NiS$_2$Ti in Pnma, orthorhombic; DFT-r2SCAN; Drude plasma energy ħΩ_p: 0.45 eV; root-mean-square Fermi velocity: 1.96 ×10⁵ m/s; λ × ρ$_0$: 530 ×10⁻¹⁶ Ω m²; ħω_p,min: 0.38 eV; ħω_p (max): 0.51 eV; ρ × λ (best axis): 461 ×10⁻¹⁶ Ω m²
Ru$_2$Ta$_3$V in P4/mmm, tetragonal; DFT-r2SCAN; Drude plasma energy ħΩ_p: 3.68 eV; root-mean-square Fermi velocity: 4.23 ×10⁵ m/s; λ × ρ$_0$: 16.8 ×10⁻¹⁶ Ω m²; ħω_p,min: 2.79 eV; ħω_p (max): 4.05 eV; ρ × λ (best axis): 13.8 ×10⁻¹⁶ Ω m²
WCo3 in I4/mmm; DFT-r2SCAN; Drude plasma energy ħΩ_p: 4.49 eV; root-mean-square Fermi velocity: 3.95 ×10⁵ m/s; λ × ρ$_0$: 10.5 ×10⁻¹⁶ Ω m²; ħω_p,min: 4.33 eV; ħω_p (max): 4.77 eV; ρ × λ (best axis): 9.02 ×10⁻¹⁶ Ω m²
Au$_4$Ba$_4$Sr in C2/m, monoclinic; DFT-r2SCAN; Drude plasma energy ħΩ_p: 2.56 eV; root-mean-square Fermi velocity: 3.84 ×10⁵ m/s; λ × ρ$_0$: 30.5 ×10⁻¹⁶ Ω m²; ħω_p,min: 2.44 eV; ħω_p (max): 2.62 eV; ρ × λ (best axis): 29.2 ×10⁻¹⁶ Ω m²